When Ga on the Si site (Ga_Si) in orthorhombic barium silicide (space group Pnma) (4c site (0.41, 0.25, 0.59), most favorable growth conditions for this defect) is calculated with r²SCAN with HSE06 band edges, the formation energy at the VBM for charge state -1 is 1.40 eV.